First-principles data

With r2SCAN+rVV10, we obtain for SrY2ThTe6 [C2/m] a formation energy of -1.63 eV/atom.
With r²SCAN, we obtain for Pt10As3Te17 [#2] a formation energy of -0.41 eV/atom.
With r²SCAN, we obtain for Ru3Zn2 [P-3m1] a formation energy of -0.01 eV/atom.
With r²SCAN, we obtain for WOsSi [#216] a formation energy of -0.18 eV/atom.
With r²SCAN, we obtain for CaAu4ZnIn [I-4m2] a formation energy of -0.49 eV/atom.
Calculations on Ca6Mg16Zn7 [#225] with r²SCAN yield a formation energy of -0.16 eV/atom.
Calculations on MgZnBe2Te4 [#4] with r²SCAN yield a formation energy of -0.61 eV/atom.
With r2SCAN+rVV10, we obtain for Na3Cu26 [P21/m] a formation energy of 0.03 eV/atom.
With rev-vdW-DF2, we obtain for 4Hc-TaSe2 [P63mc] a formation energy of -0.81 eV/atom.
With r²SCAN, we obtain for AuCu3-type YIn3 [Pm-3m] a formation energy of -0.53 eV/atom.
With r²SCAN, we obtain for YScO2 [#166] a formation energy of -3.16 eV/atom.
Calculations on Be2ZnH6 [#72] with HSE yield a formation energy of -0.02 eV/atom.